Computed values

* Mo12PtSi3 (Pmmm): r²SCAN volume 14.8 Å³/atom